revPBE+D3(BJ) run on Al4Ga3P7 (space group R3m), ordering with R3m symmetry, 14% of pairs unlike finished: calculated lowest direct band-gap energy E_dir = 1.921 eV
MACE-MPA-0 (machine-learned potential) run on SnSi2O6 (space group C222) finished: average volume per atom = 16 A^3/atom
rev-vdW-DF2 run on ReMoS4 (space group P-6m2) finished: average volume per atom = 18 A^3/atom
LDA run on Sn5SSe9 (space group P3m1) finished: calculated energy band gap = 0.2 eV
GW (G₀W₀@LDA) run on GeSi3 (space group P-4m2) finished: calculated energy band gap = 0.9 eV
PET-OMat-S (machine-learned potential) run on CdInGaSe4 (space group I-4), -3% biaxial strain in the (110) plane finished: E(ε) − E(0) = 10.75 meV per atom, mean in-plane stress (negative in compression) = -2.153 GPa
PBEsol run on ZnCdMg2S4 (space group I-42m), biaxially strained by +1.2% in the (001) plane finished: calculated energy band gap = 2.1 eV
HSE06@PBE run on GeHf3O8 (space group R3m) finished: calculated energy band gap = 6.1 eV
SevenNet-0 (machine-learned potential) run on Ga2Ni2HfSr (space group Imm2), P = 0.5 GPa finished: average volume per atom = 19 A^3/atom
SevenNet-l3i5+D3(BJ) (machine-learned potential) run on Sc4AlN5 (space group R-3m) finished: stiffness matrix element C44 = 128.4 GPa, VRH Poisson's ratio = 0.250, longitudinal wave velocity of the polycrystalline aggregate = 9.391 km s⁻¹, aggregate shear-wave velocity VS = 5.422 km s⁻¹, Debye temperature derived from elastic moduli = 815.6 K
SevenNet-l3i5 (machine-learned potential) run on GaInO3 (space group R3c), -0.8% [11-20] uniaxial strain finished: E(ε) − E(0) = 0.459 meV per atom, uniaxial stress (+ tensile, − compressive) = -1.603 GPa
LDA run on AuIn2 (space group Fm-3m) finished: heat of formation = -0.3 eV atom⁻¹ [lab value: formation enthalpy = -18 kcal/mol (298.15 K)]
PET-OMat-S (machine-learned potential) run on W5MoN6 (space group P-6m2), +1.5% biaxial strain in the (0001) plane finished: average volume per atom = 10 A^3/atom
PBE run on NiAs-type molybdenum mononitride (space group P6_3/mmc) finished: stiffness matrix element C33 = 570.2 GPa, stiffness matrix element C44 = 77.25 GPa, VRH Poisson's ratio = 0.344, longitudinal wave velocity of the polycrystalline aggregate = 7.426 km s⁻¹, aggregate shear-wave velocity VS = 3.624 km s⁻¹, Debye temperature derived from elastic moduli = 559.9 K
PET-OMat-S+D3(BJ) (machine-learned potential) run on Al4PAs3 (space group Amm2), +1.5% biaxial strain in the (001) plane finished: average volume per atom = 22 A^3/atom
PBEsol run on Zn2SeTe (space group R3m) finished: average volume per atom = 25 A^3/atom
PBE run on MoWO6 (space group Amm2), uniaxial strain ∥ [010]: +3%, transverse dimensions constant finished: lowest q = 0 optical phonon frequency ν_opt (minus sign if imaginary) = 87.05 cm-1, average high-frequency dielectric constant = 5.343, directionally averaged long-wavelength refractive index = 2.311
r²SCAN run on Ru4NbWTi2 (space group Pmmm) finished: electronic density of states near the Fermi level (within about 0.2 eV) = 0.783 states/eV per atom
HSE06 run on Mn2BiSbO6 (space group R3) finished: magnetic moment = 0.8 μ_B/atom
PBEsol run on BaSnO2S (space group P4/mmm) finished: a = 4.238 Å, unit cell dimension c = 4.968 Å, density = 5.957 g cm⁻³, mean nearest-neighbour distance = 2.368 Å, shortest Sn nearest-neighbour distance = 2.119 Å, maximum first-shell Sn–neighbour separation r_max = 2.119 Å
PBE run on Zr2HfN3 (space group P6_3/mmc) finished: calculated energy band gap = 0.0 eV
vdW-DF2 run on BaBiO3 (space group Pm-3m) finished: heat of formation = -2.0 eV atom⁻¹
PBE run on SnSiGe2 (space group P3m1), ordering with P3m1 symmetry, 33% of pairs unlike finished: energy relative to the P3m1 ordering with 17% unlike pairs = 0.650 meV per atom
LAK run on MnSe2O6 (space group P2_1/c), -1.5% [001] uniaxial strain finished: hole effective mass (harmonic mean over directions) = 2.584 mₑ, largest local spin magnetic moment μ_spin = 2.888 Bohr magnetons